r2SCAN meta-GGA gives a (100) thin film of Ba3Al2GeSi (thickness t ≈ 11 Å (ordered-cell indices)) a density of states N(E) averaged over approximately EF ± 0.2 eV of 0.827 states/eV per atom.

GGA-PBEsol predicts that HfTi4C5 (space group I4/m, tetragonal) has a mean atomic volume of 10.4 Å^3/atom.

GGA-PBEsol predicts that Y3IrO (space group Cmcm, orthorhombic) has an incompressibility of 106 GPa.

HISS+SOC gives a neutral Al vacancy (next to 8 Al and 2 Rh) in CaRhAl11 (space group P-1) (26-atom cell) a density of states N(E) averaged over approximately EF ± 0.4 eV of 0.300 states/eV per atom.